Q: What does DFT-PBEsol give for Ba₂Mg₂SiGe in Pmc2₁, #26?
A: The formation energy per atom is -0.47 eV per atom.

Q: What does r2SCAN+rVV10 give for CsRbH₄As₂ in Pm, #6?
A: The cell volume per atom is 25.5 Å³/atom.